We ran r²SCAN-D4//ωB97X-D3(BJ) on the gas-phase dissociative ionization e⁻ + TeMe(SiH3) → Te(SiH3)⁺ + CH3 + 2 e⁻ (remark: not checked against measurements) and found that its thermochemical reaction threshold ΔE(0 K) is 10.53 eV.
When the gas-phase ion-pair formation e⁻ + TeMe2 → TeMe⁻ + CH3⁺ + e⁻ is calculated with PBE0-D3(BJ)//ωB97X-D3(BJ) (remark: not checked against measurements), the thermochemical reaction threshold ΔE(0 K) is 10.58 eV.
When the gas-phase dissociative ionization e⁻ + RhCp(CO)(NCMe) → RhCp(NCMe)⁺ + CO + 2 e⁻ (NCMe: acetonitrile) is calculated with PBE0-D3(BJ)//ωB97X-D3(BJ) (remark: not checked against measurements), the thermochemical reaction threshold ΔE(0 K) is 7.85 eV.
We ran r²SCAN-D4//ωB97X-D3(BJ) on the gas-phase dissociative ionization e⁻ + Sn(NHMe)4 → Sn(NHMe)3⁺ + NHMe + 2 e⁻ (remark: not checked against measurements) and found that its thermochemical reaction threshold ΔE(0 K) is 8.78 eV.
We ran PBE0-D3(BJ)//ωB97X-D3(BJ) on the gas-phase dissociative electron attachment e⁻ + Te(OH)(OiPr) → Te(OH)⁻ + OiPr (remark: not checked against measurements) and found that its thermochemical reaction threshold ΔE(0 K) is 0.57 eV.
When the gas-phase ion-pair process e⁻ + SiF3(NCO) → SiF3⁺ + NCO⁻ + e⁻ is calculated with ωB97M-V//ωB97X-D3(BJ) (remark: not checked against measurements), the thermochemical reaction threshold ΔE(0 K) is 11.04 eV.
When the gas-phase ion-pair formation e⁻ + GaH3(NCMe) → GaH3⁻ + MeCN⁺ + e⁻ (NCMe: acetonitrile) is calculated with ωB97M-V//ωB97X-D3(BJ) (remark: not checked against measurements), the thermochemical reaction threshold ΔE(0 K) is 12.18 eV.
When MoHF4⁻ formation by electron attachment to gas-phase MoHF5 with loss of a neutral fluorine atom is calculated with ωB97M-V//ωB97X-D3(BJ) (remark: not checked against measurements), the thermochemical reaction threshold ΔE(0 K) is 0.06 eV.
We ran ωB97M-V//ωB97X-D3(BJ) on electron-impact dissociative attachment of WF3 gas forming WF2 and F⁻ (remark: not checked against measurements; a ground state's spin is unsure) and found that its thermochemical reaction threshold ΔE(0 K) is 1.77 eV.
We ran PBE0-D3(BJ)//ωB97X-D3(BJ) on the Rh⁺ + S + 2e⁻ channel of gas-phase RhS electron ionization (remark: not checked against measurements; an atom's spin-orbit lowering may be too small) and found that its thermochemical reaction threshold ΔE(0 K) is 11.08 eV.
When the gas-phase dissociative electron attachment e⁻ + GeMe3(CH2Ph) → GeMe2(CH2Ph)⁻ + CH3 is calculated with PBE0-D3(BJ)//ωB97X-D3(BJ) (remark: not checked against measurements), the thermochemical reaction threshold ΔE(0 K) is 1.89 eV.
We ran PBE0-D3(BJ)//ωB97X-D3(BJ) on electron-impact dissociative attachment of VO2Cl gas forming VO2 and Cl⁻ (remark: not checked against measurements) and found that its thermochemical reaction threshold ΔE(0 K) is 0.65 eV.
We ran B2GP-PLYP-D3(BJ)//ωB97X-D3(BJ) on the gas-phase ion-pair process e⁻ + SnCl2(NH2)2 → SnCl2(NH2)⁺ + NH2⁻ + e⁻ (remark: not checked against measurements) and found that its thermochemical reaction threshold ΔE(0 K) is 10.36 eV.
When the electron-induced heterolytic cleavage C2H → CH⁺ + C⁻ in the gas phase (parent molecule: ethynyl radical) is calculated with B2GP-PLYP-D3(BJ)//ωB97X-D3(BJ) (remark: not checked against measurements), the thermochemical reaction threshold ΔE(0 K) is 17.09 eV.
When the gas-phase dissociative ionization e⁻ + ZnEt(SiMe3) → ZnEt⁺ + SiMe3 + 2 e⁻ is calculated with r²SCAN-D4//ωB97X-D3(BJ) (remark: not checked against measurements), the thermochemical reaction threshold ΔE(0 K) is 9.73 eV.
When the gas-phase dissociative ionization e⁻ + InMe(vinyl) → InMe + C2H3⁺ + 2 e⁻ is calculated with ωB97M-V//ωB97X-D3(BJ) (remark: not checked against measurements), the thermochemical reaction threshold ΔE(0 K) is 9.91 eV.